Simulation summary

ZnCdMg₂O₄ (C2/m, monoclinic) / HSE06+D3(BJ)-ATM / calculated band gap: 2.41 eV
GaInCdO₄ (R3m, rhombohedral) / DFT (PBEsol) / lowest zone-center optical phonon frequency (negative if imaginary): 64.56 cm⁻¹